Computed values

At the HSE06 level, Pd incorporated on the Hf sublattice (PdHf) in baddeleyite-type HfO2 (charge +2, spin 1, about C1 symmetry, nucleus: O with 3 Hf at 2.03 to 2.19 Å, 2.7 Å from the atom with the most spin) shows a principal ¹⁷O hyperfine value (smallest in size) of -0.31 MHz, a principal ¹⁷O hyperfine value (middle in size) of -1.02 MHz, a principal ¹⁷O hyperfine value (largest in size) of -17.3 MHz and a core-polarization part of the isotropic ¹⁷O hyperfine coupling of 4.92 MHz.